DFT results

HfOsP in P-62m
functional: r2SCAN
in-plane strain for the best match to the AlN(0001) substrate without symmetry breaking: 2.7 %
minimal coincident interface area (MCIA) with AlN(0001) at 2% tolerance: 109 Å²
epitaxial strain on AlN(0001) (best simple match): 2.7 %

TiP-type hafnium phosphide
functional: r2SCAN
in-plane strain for the best match to the AlN(0001) substrate without symmetry breaking: 2.1 %
minimal coincident interface area (MCIA) with AlN(0001) at 2% tolerance: 109 Å²
epitaxial strain on AlN(0001) (best simple match): 15.2 %

rocksalt thorium monophosphide
functional: r2SCAN
in-plane strain for the best match to the AlN(0001) substrate without symmetry breaking: 13.6 %
minimal coincident interface area (MCIA) with AlN(0001) at 2% tolerance: 59 Å²
epitaxial strain on AlN(0001) (best simple match): 18 %

HfVOs2P2 in P-62m
functional: r2SCAN
in-plane strain for the best match to the AlN(0001) substrate without symmetry breaking: 0.8 %
minimal coincident interface area (MCIA) with AlN(0001) at 2% tolerance: 33 Å²
epitaxial strain on AlN(0001) (best simple match): 0.8 %